First-principles data

Within r2SCAN + SOC, CB electrons in Ba4 Se3 Si2 Te5 [No. 1] is found to have a Seebeck coefficient α for a doping density of 1e+18/cm³ at 600 K of -618 uV/K, a Seebeck coefficient α for a doping density of 1e+19/cm³ at 600 K of -420 uV/K, a Seebeck coefficient α for a doping density of 1e+20/cm³ at 600 K of -227 uV/K and a Seebeck coefficient α for a doping density of 1e+21/cm³ at 600 K of -65 uV/K.